Calculated properties

ramsdellite-type TiO2, yttrium substituting for titanium (Y_Ti), 1 in 8 by r2SCAN+D3(BJ) (remark: doubtful) => calculated widest gap in the density of states around E_F 1.718 eV [experimental value: undoped TiO2 (phase not stated): band gap 3.2 eV]
Fe2Co3, (0001) film, about 8 Å thick ({111} on the underlying cubic axes), with Pd for the outermost Co by N12 => net magnetic moment μ 1.80 Bohr magnetons per atom
Co2PtAl4 (space group C2/m, No. 12) by LDA => density of states within about 0.4 eV of the Fermi energy 0.412 states/eV per atom
Hf2RuRh (space group Fm-3m, No. 225) by GGA-PBEsol => density of states within about 0.4 eV of the Fermi energy 0.730 states/eV per atom
La2Au (space group Pnma, No. 62), (0 0 1) surface plane, 18.8 Å film by HSE03 (remark: doubtful: it includes the strain energy of another functional's geometry) => surface energy 0.81 J m-2
Hf5Zr2C7 (space group I4/mmm), N substituting for C (next to 2 Hf and 4 Zr), 14.3% N by BEEF-vdW => density of states within about 0.4 eV of the Fermi energy 0.151 states/eV per atom
Rb2LiCrI6, slab model of the (10-10) surface, about 14 Å thick (on the ordered crystal's own axes), with Cl for the outermost I by HSE => VBM depth below vacuum 5.75 eV
Mg4SiGeO8 (space group P3m1) by r²SCAN => conduction-band effective mass 0.43 mₑ
GaAl2AsSb2 (space group P3m1, No. 156) by HSE => calculated widest gap in the density of states around E_F 0.458 eV, calculated E_LUMO − E_HOMO 0.458 eV
Hf2NiC (space group Cmcm), (001) surface, 5.1 Å film by HSE => calculated band gap E_g 0.00 eV
Hf12NiPd11Ga12 (space group P3, No. 143) by rev-vdW-DF2 => density of states within about 0.4 eV of the Fermi energy 0.417 states/eV per atom
Y3GaSi3 (space group Imm2, No. 44), neutral silicon vacancy defect (Vac_Si) (7-fold site), 35-atom cell by r²SCAN => density of states within about 0.4 eV of the Fermi energy 0.511 states/eV per atom
Mg2Sc3Pd4 (space group P-3m1, No. 164), (0001) surface plane, 8.7 Å film by HSE => density of states within about 0.2 eV of the Fermi energy 0.555 states/eV per atom
Sn2Se3 (space group Pnma, No. 62), (0 1 0) surface plane, 6.0 Å film by HSE03 (remark: doubtful: the cells may differ in a second way, such as a distortion that only some of them made, so their differences needn't come from the stated change) => conduction band minimum below the vacuum level 4.25 eV
Mg2SnZnO4 (space group Pm, No. 6), gallium substituting for tin (Ga_Sn), 1 in 4 by HSE => calculated widest gap in the density of states around E_F 1.995 eV, calculated E_LUMO − E_HOMO 0.000 eV
Na2Li2ZrO4 (space group C2/m, No. 12) by GGA-PBEsol => conduction-band effective mass 0.60 mₑ
V5S8 (space group C2/m, No. 12), tellurium substituting for sulfur (Te_S) (site 2 of 3), 1 in 16 by r2SCAN+D3(BJ)-ATM => total magnetization of the cell 18 Bohr magnetons, largest on-site spin moment 1.925 Bohr magnetons
Mg7Y3Ru (space group P6_3/mmc, No. 194), lanthanum substituting for yttrium (La_Y), 1 in 12 by mBEEF => density of states within about 0.4 eV of the Fermi energy 0.615 states/eV per atom
Ba2Pd6SiAs (space group R-3m), (10-10) surface, 7.7 Å film by r2SCAN+SOC (remark: doubtful: it includes the strain energy of another functional's geometry) => surface energy 1.02 J m-2
Ti6InBi (space group Amm2, No. 38) by GGA-PBEsol => density of states within about 0.4 eV of the Fermi energy 1.285 states/eV per atom
In2Ga3P2Sb3 (space group Cm, No. 8) by HSE => volume 27.3 A^3/atom
Ga3AlSe3S (space group P3m1, No. 156) by GW (G0W0@PBE) => calculated widest gap in the density of states around E_F 1.893 eV, calculated E_LUMO − E_HOMO 1.893 eV
orthorhombic BiMnO3, (1 0 0) surface plane, 8.4 Å film by HISS (remark: doubtful: this k-mesh is coarse for a metal) => VBM depth below vacuum 6.29 eV
Zr3NbBi (space group C2/m) by r²SCAN => lattice parameter a 11.14 Å, lattice parameter b 3.696 Å, unit-cell edge length c 11.15 Å, mass density 8.355 g cm⁻³, avg. NN distance r_NN 2.958 Å, conventional-cell β 94.50 degrees